SrCd2As2 in P-3m1
functional: r2SCAN+rVV10
shear modulus: 33 GPa
Young's modulus: 82 GPa

ThSn2O6 in C2/m
functional: r2SCAN
shear modulus: 62 GPa
Young's modulus: 164 GPa

O7 V6 in R-3
functional: r2SCAN
shear modulus: 95 GPa
Young's modulus: 242 GPa

ScV3O9 in P-1
functional: r2SCAN+U
shear modulus: 42 GPa
Young's modulus: 104 GPa